First-principles data

With r2SCAN, we obtain for Ga(Mg) (site 2 of 3) in trigonal Mg3Cd3SeTe5 (P3m1, trigonal) (1 of 9 replaced) a calculated gap between the highest occupied and lowest unoccupied levels of 0.000 eV. With PBEsol, we obtain for the rhombohedral Y2ScAlO6 (11-20) surface (R-3, rhombohedral) (slab thickness = 5.5 Å) a CBM depth below vacuum of 2.38 eV. Calculations on Cd(Zn) in rhombohedral ordered Mg0.5Zn0.5Sn0.5Ge0.5O3 (R3, rhombohedral) (1 of 4 replaced) with optB88-vdW (remark: doubtful: it includes the strain energy of another functional's geometry) yield an energy of substitution of 0.81 eV. Calculations on monoclinic ordered Mg1.5CdZn0.5BeS4 (P2, monoclinic) with TPSS yield an effective mass of electrons of 0.24 m0. Calculations on alpha-Zr (P63/mmc, hexagonal) with PBE yield a density of states within about 0.2 eV of the Fermi energy of 1.025 states/eV per atom and a ⟨v_F⟩ of 3.266 10⁵ m/s. With PBE, we obtain for the cubic PdZnAl (110) surface (F-43m, cubic) (slab thickness = 4.1 Å) (remark: doubtful: it includes the strain energy of another functional's geometry) a surface energy σ of 1.00 J m-2. With MACE-MPA-0 (machine-learned potential), we obtain for rhombohedral LiSbSn2O6 (R3, rhombohedral) a ΔH_f of -1.69 eV per atom. With PBEsol, we obtain for Ge(Si)^× (site 2 of 4) in monoclinic SnSi4C3Ge2 (Cm, monoclinic) (30 atoms per supercell, pure elements as reference) (remark: doubtful: it includes the strain energy of another functional's geometry) a defect formation energy of 0.29 eV. Calculations on a free-standing 2D crystal of monoclinic SnPtS2Se2 (Pm, monoclinic) (1-layer) with PBE+D3(BJ) (remark: doubtful) yield a CBM depth below vacuum of 4.52 eV. Calculations on the orthorhombic Co2Pd (001) surface (Immm, orthorhombic) (slab thickness = 15.8 Å) with PBEsol yield a vacuum work function of 4.34 eV. Calculations on a (001) film of PbS (about 15 Å thick) with PBE yield an ionization potential of 3.97 eV. With r²SCAN+D3(BJ), we obtain for trigonal Zn2PBr (P3m1, trigonal) a ΔH_f of -0.52 eV per atom.